Calculated properties

monoclinic hafnium(IV) oxide, pair made of a barium atom occupying a hafnium lattice site and a sulfur atom occupying an oxygen lattice site, charge -1, spin 1/2, on the O site with 3 Hf at a mean 2.08 Å, about C1 symmetry, nucleus: Hf with 7 O at 2.05 to 2.24 Å and 1 S at 2.71 Å, 2.71 Å from the atom with the most spin / r²SCAN on HSE06 geometries (remark: this charge is never the stable one; the isotropic part lacks core polarization) / isotropic hyperfine coupling constant of ¹⁷⁷Hf -11.3 MHz / dipolar ¹⁷⁷Hf hyperfine coupling constant T (A∥ = a_iso + 2T) 0.31 MHz